{"compound": "PbFe2Ba3O9", "space_group": "P-3m1", "system": "neutral antisite Pb on the Fe sublattice, calculated in a cell of 30 atoms", "method": "HISS", "net spin moment of the cell [μB]": 12, "largest spin moment on one atom [μB]": 3.861}
{"compound": "Sn3Sb4", "space_group": "P-43m", "system": "neutral Sn vacancy, 28-atom cell", "method": "DFT (r2SCAN)", "remark": "doubtful: the moment doesn't fit the electron count, so bands are partly filled on this k-mesh", "net spin moment of the cell [μB]": 0.742, "largest spin moment on one atom [μB]": 0.051}
{"compound": "MgZnS2", "space_group": "Pmc21", "system": "Ga substituting for Zn, 1 in 8", "method": "DFT (r2SCAN)", "net spin moment of the cell [μB]": 0.997, "largest spin moment on one atom [μB]": 0.299}
{"compound": "caesium hexafluoroplatinate(IV)", "space_group": "P-3m1", "system": "Sr substituting for Cs, 25% Sr substitution", "method": "mBJ", "net spin moment of the cell [μB]": 1, "largest spin moment on one atom [μB]": 0.717}